LaAuAl [Pnma]
functional: DFT-r2SCAN
shear modulus: 23 GPa
tensile modulus: 61 GPa

LuCoGa [Pnma]
functional: r2SCAN+rVV10
shear modulus: 50 GPa
tensile modulus: 127 GPa

Y6UO12 [R-3]
functional: r2SCAN+rVV10
shear modulus: 64 GPa
tensile modulus: 169 GPa

AgInAl4Se8 [C2]
functional: DFT-r2SCAN
shear modulus: 20 GPa
tensile modulus: 52 GPa

Sr2MnSn2O8 [C2/m]
functional: r2SCAN+rVV10
shear modulus: 50 GPa
tensile modulus: 131 GPa

HfGeSe [P4/nmm]
functional: DFT-r2SCAN
shear modulus: 78 GPa
tensile modulus: 191 GPa

CaMn4O8 [P-1]
functional: r2SCAN+U
shear modulus: 50 GPa
tensile modulus: 127 GPa

Hf2Ag [I4/mmm]
functional: DFT-r2SCAN
shear modulus: 58 GPa
tensile modulus: 150 GPa